First-principles data

zirconium titanium gallium oxide (ZrTi$_5$Ga$_2$O$_2$) (Amm2) by DFT-PBEsol → bulk modulus B 162 GPa
Zr$_2$FeNi$_9$ intermetallic (P4/mmm) by EAM (force field) → C$_{44}$ 94.59 GPa, VRH Poisson's ratio 0.349, isotropic aggregate V$_P$ 4.854 km s⁻¹, polycrystalline shear wave velocity 2.335 km s⁻¹, Θ$_D$ (elastic) 340.2 K
hafnium ruthenium germanide (HfRuGe) (Pnma) by AM05 → density of states within about 0.4 eV of the Fermi energy 0.442 states/eV per atom
Ba3HfTi2O9 (Amm2) by hybrid DFT (HSE06) → calculated E$_g$ (direct) 4.253 eV